First-principles data

compound	symmetry	functional	E_form [eV atom⁻¹]
Na2SnSiO4(CO3)	P21/m	r²SCAN	-2.13
HoPtGa	Pnma	r²SCAN	-1.23
Ti3AuIn2	P4/mmm	r²SCAN	-0.33
K2ThBr2Cl4	I4/mmm	r2SCAN+rVV10	-2.26
GaV2S4	Imm2	r²SCAN	-0.90
Tl2AgGeBr5	Cmc21	r2SCAN+rVV10	-0.70
CoSbAsO6	P-31c	r2SCAN+U	-1.48
Ca3LaFe4O12	Pm	r2SCAN+U	-2.38
LaNiIrAs2	P4/nmm	r²SCAN	-0.91
Pd4Au4Bi	I4/mmm	r²SCAN	-0.12
PtGaTe4	C2/m	r2SCAN+rVV10	-0.30
HfPt2Zn	I4/mmm	r²SCAN	-0.97
Zr2NiAl	P-1	r²SCAN	-0.47
Mn5Ge3Br16	Cm	r2SCAN+U+rVV10	-0.97
Tm2Mo2C3	C2/m	r²SCAN	-0.48
Sr3Al2As4	Pnnm	r2SCAN+rVV10	-1.15